short-circuited CoSi2(111)/Hf0.5Zr0.5O2(111)/CoSi2(111) capacitor with a ferroelectric Pca2_1 film and Si-terminated electrodes, 6 cation planes thick, ordered alloy, fluorite-type CoSi2 strained to fit the film, abrupt single-domain model, polarization counted from cubic fluorite, at the interface that the polarization points toward by r2SCAN+rVV10 (remark: not checked against measurements) → out-of-plane separation Δz between the film's outermost cations and the electrode's terminating plane 2.52 Å, intralayer buckling of the electrode's 1st layer 0.23 Å, QTAIM charge per unit area on the closer half of the electrode 0.52 e/nm², average net Bader charge of the outermost O in the film -1.41 e, maximum O–cation rumpling at the film's termination (positive for O outward) 0.88 Å